Computed values

- NaCl-type indium monoantimonide, uniaxially strained by +0.5% along [111]: PW91 (remark: doubtful: the k-mesh, or the interpolation on it, may be too coarse) DOS near EF (about ±0.2 eV) 0.623 states/eV per atom, mean Fermi speed 9.944 10⁵ m/s
- titanium(IV) telluride, 2D sheet: WC (remark: doubtful) DOS near EF (about ±0.2 eV) 0.491 states/eV per atom
- Fe6GeSi in P4/mmm, no. 123, +1% (001) biaxial strain: PBEsol DOS near EF (about ±0.2 eV) 0.812 states/eV per atom, spin polarization around the Fermi energy -61.09 %, largest atomic spin magnetic moment 2.175 μB, energy relative to the unstrained structure 0.782 meV atom⁻¹, direction-averaged in-plane stress σip (positive for tension) 1.040 GPa
- rock-salt titanium(IV) carbide, +1.5% (001) biaxial strain: PW91 DOS near EF (about ±0.2 eV) 0.149 states/eV per atom
- V6OsGe (vanadium osmium germanide) in Pm-3, no. 200: AM05 DOS near EF (about ±0.2 eV) 0.822 states/eV per atom
- TiGe (titanium germanide) in R-3m, no. 166: r2SCAN DOS near EF (about ±0.2 eV) 0.839 states/eV per atom, mean Fermi speed 3.897 10⁵ m/s
- CuGe2SnO5 in P3m1, no. 156, +0.5% (0001) biaxial strain: LDA DOS near EF (about ±0.2 eV) 0.256 states/eV per atom, spin polarization around the Fermi energy -47.50 %, largest atomic spin magnetic moment 0.155 μB
- YCI, sheet: r2SCAN DOS near EF (about ±0.2 eV) 0.296 states/eV per atom
- Sr2NbSnO6 in I4/m: optB88-vdW DOS near EF (about ±0.2 eV) 0.184 states/eV per atom
- TlAuAsCl in P3m1, no. 156, at a pressure of 1 GPa: LDA DOS near EF (about ±0.2 eV) 0.607 states/eV per atom
- intermetallic YHf2Zr in P-6m2, no. 187, at a pressure of 1.5 GPa: PBEsol DOS near EF (about ±0.2 eV) 0.903 states/eV per atom, mean Fermi speed 2.697 10⁵ m/s
- WGeSi in Cmcm, no. 63, -1% (010) biaxial strain: LAK (remark: doubtful) DOS near EF (about ±0.2 eV) 0.090 states/eV per atom